formula & theory & energy level above the valence-band maximum (VBM) [eV] & luminescence energy E$_{lum}$ [eV] \\
\hline
C in Al5Ga31N36 & HSE06 with charge correction, and PBE+U band edges corrected to HSE06 & 1.036 & 2.10 \\